Within TM, the (001) surface of YZr2N3 (I4/mmm) (7.0 Å film) (remark: doubtful) is found to have a work function of 2.5 eV.